DFT results

Q: What does HSE06 give for ordered In0.25Ga0.25Al0.5P (P3m1, no. 156)?
A: The calculated energy band gap is 1.94 eV.

Q: What does PET-OMAD-S (machine-learned potential) give for ordered AlP0.25As0.5Sb0.25 (Pmm2, no. 25)?
A: The enthalpy of formation is -0.37 eV/atom.

Task: estimate the PBE result for Au9Ag2CuIn3 (P3m1, no. 156) (at 2 GPa).
Answer: a-axis length 4.564 Å, c lattice constant 16.85 Å, theoretical density 13.09 g/cc, average nearest-neighbour interatomic distance 2.717 Å, minimum first-shell coordination distance d_min of Au 2.573 Å and maximum first-shell Au–neighbour separation r_max 3.386 Å

Q: What does PBEsol give for FeCoPd2 (Cmmm, no. 65)?
A: The magnetization M is 1.43 μB/atom.

Task: estimate the PBE result for NbWO5 (Pmmm, no. 47).
Answer: average volume per atom 13.8 Å³/atom

Q: What does rigid-ion Morse (force field) give for perovskite GdScO3 (-0.8% uniaxial strain along [010])?
A: The strain energy E_s is 0.524 meV atom⁻¹ and the uniaxial tensile stress (negative in compression) is -1.680 GPa.

Task: estimate the MACE-MPA-0 (machine-learned potential) result for Mg2Zn3O5 (R3m) (at 4.5 GPa).
Answer: average volume per atom 11.9 Å³/atom

Q: What does PBE give for ScPb2TaO6 (Pmm2, no. 25) (-1% uniaxial strain along [001])?
A: The calculated energy band gap is 2.53 eV.

Q: What does PBEsol give for Co3NiSi8 (C2/m) (-1.2% uniaxial strain along [001])?
A: The N(E) within ~0.4 eV of E_F is 0.264 states/eV per atom, the strain energy E_s is 1.178 meV atom⁻¹ and the uniaxial tensile stress (negative in compression) is -2.591 GPa.

Task: estimate the PBE result for a two-dimensional (2D) nanosheet of ordered Sn0.5Ge0.5S2 (+2% uniaxial strain in its plane, at right angles to a shortest lattice vector, other dimensions held).
Answer: average nearest-neighbour interatomic distance 2.487 Å, vertical height h between the lowest and highest atoms 2.888 Å, minimum first-shell coordination distance d_min of S 2.470 Å and maximum first-shell S–neighbour separation r_max 2.609 Å

Q: What does PBEsol give for Zn2TiSnO6 (R3, no. 146) (+1.5% uniaxial strain along [0001]) (remark: doubtful)?
A: The hole effective mass m_h* harmonically averaged over directions is 3.625 m_e.

Task: estimate the LDA result for ZrSSe (R3m).
Answer: mean carrier speed at the Fermi energy 1.915 10⁵ m/s